{"compound": "PtCo3Rh", "system": "(11-20) film, about 8 Å thick, with Ir for the outermost Rh", "method": "r2SCAN", "vacuum work function [eV]": 4.78}
{"compound": "hexagonal AlCoY3S7", "space_group": "P6_3", "system": "neutral aluminum-on-yttrium antisite, 24-atom cell", "method": "PBEsol", "calculated energy of the lowest unoccupied state relative to the highest occupied state [eV]": 0.000}